First-principles data

We ran r²SCAN+rVV10 on C14H14ClNO6 [P-1] and found that its nearest-neighbour H–N distance is 1.03 Å, its nearest-neighbour H–O distance is 1.06 Å, its nearest-neighbour C–H distance is 1.08 Å, its nearest-neighbour C–O distance is 1.21 Å, its NN C–C separation is 1.38 Å and its nearest-neighbour C–Cl distance is 1.74 Å. When Li2MnP2O7 [P2_1/c, #14] is calculated with r²SCAN+U, the nearest-neighbour P–O distance is 1.51 Å, the nearest-neighbour Li–O distance is 1.92 Å and the nearest-neighbour Mn–O distance is 2.14 Å. We ran r²SCAN+rVV10 on CsBaPSe4 [P2_1/m, #11] and found that its nearest-neighbour P–Se distance is 2.18 Å, its nearest-neighbour Ba–Se distance is 3.24 Å and its nearest-neighbour Cs–Se distance is 3.66 Å. We ran r2SCAN meta-GGA on the zirconium platinum antimonide ZrPtSb [Pnma, #62] and found that its nearest-neighbour Pt–Sb distance is 2.66 Å and its nearest-neighbour Zr–Pt distance is 2.90 Å.